Computed values

r²SCAN+SOC run on ordered Ca2AgIn0.5Ga0.5 in R-3m, (11-20) face, 10.4 Å film (remark: doubtful: it includes the strain energy of another functional's geometry) finished: γ_surf = 0.7 J/m^2
vdW-DF run on PdTi4S8 in I-4m2, (001) face, 9.9 Å film (remark: doubtful: it includes the strain energy of another functional's geometry) finished: γ_surf = 0.3 J/m^2
SevenNet-0 (machine-learned potential) run on Zn3NiZr4 in P4/mmm, (110) face, 4.6 Å film finished: γ_surf = 1.3 J/m^2
PBEsol run on CoNi2Al2 in R-3m, (10-11) surface, 9.1 Å film (remark: doubtful: the cells may differ in a second way, such as a distortion that only some of them made, so their differences needn't come from the stated change) finished: γ_surf = 1.9 J/m^2
r2SCAN run on Mg2Si in P4/nmm, (100) face, 8.3 Å film finished: γ_surf = 0.8 J/m^2
HSE06 run on Hf2V2C3 in C2/m, (001) surface, 10.0 Å film (remark: doubtful: it includes the strain energy of another functional's geometry) finished: γ_surf = 2.2 J/m^2
r²SCAN+SOC run on BiPd2Ca2 in C2/c, (010) face, 5.6 Å film finished: γ_surf = 0.8 J/m^2
r2SCAN run on Pt2Pd3Cu in P4/mmm, (101) surface, 10.7 Å film finished: γ_surf = 1.8 J/m^2
HSE06 run on IrV11 in Immm, (001) face, 12.5 Å film (remark: doubtful: it includes the strain energy of another functional's geometry) finished: γ_surf = 3.0 J/m^2
r²SCAN+SOC run on SrRhGa3 in I4mm, (100) surface, 6.5 Å film (remark: doubtful: it includes the strain energy of another functional's geometry) finished: γ_surf = 1.0 J/m^2
PET-OMat-S (machine-learned potential) run on Ga3Co4Hf2 in C2/m, (001) face, 7.8 Å film finished: γ_surf = 1.1 J/m^2
PBEsol run on CoIr2Ru in Cm, (010) face, 5.4 Å film finished: γ_surf = 3.5 J/m^2
optB88-vdW run on AlInSrGe2 in P3m1, (11-20) face, 8.7 Å film (remark: doubtful: it includes the strain energy of another functional's geometry) finished: γ_surf = 0.7 J/m^2
r²SCAN+D3(BJ)-ATM+SOC run on AgBa2LiP2 in P-6m2, (11-20) face, 8.9 Å film (remark: doubtful: it includes the strain energy of another functional's geometry) finished: γ_surf = 0.9 J/m^2
PBEsol run on Pt3Te2 in R32, (10-11) face, 14.1 Å film finished: γ_surf = 0.7 J/m^2
r2SCAN run on AgLuTe2 in P-3m1, (11-20) face, 10.6 Å film finished: γ_surf = 0.6 J/m^2
HSE06 run on AlZn4Pd5 in P4/mmm, (110) face, 8.6 Å film (remark: doubtful: it includes the strain energy of another functional's geometry) finished: γ_surf = 1.2 J/m^2
PBEsol run on InRh2Ba in R-3m, (11-20) face, 11.5 Å film finished: γ_surf = 1.0 J/m^2
rMS-RPBEl run on VTiSi4 in F222, (110) surface, 8.1 Å film (remark: doubtful: it includes the strain energy of another functional's geometry) finished: γ_surf = 2.4 J/m^2
PBEsol run on NaRbSe in P4/nmm, (100) face, 4.8 Å film finished: γ_surf = 0.3 J/m^2
r2SCAN run on InK4Br5 in I4/m, (001) face, 13.1 Å film finished: γ_surf = 0.1 J/m^2
MS-B86bl run on CrAg2O2 in P-3m1, (10-10) face, 5.0 Å film (remark: doubtful: it includes the strain energy of another functional's geometry) finished: γ_surf = 1.0 J/m^2
PET-MAD-S 1.6 (machine-learned potential) run on AgAu8Pd2 in C2/m, (001) face, 12.3 Å film finished: γ_surf = 1.3 J/m^2
LDA run on Pu2Pd2In in P4/mbm, (100) surface, 3.7 Å film (remark: not the ground state) finished: γ_surf = 1.5 J/m^2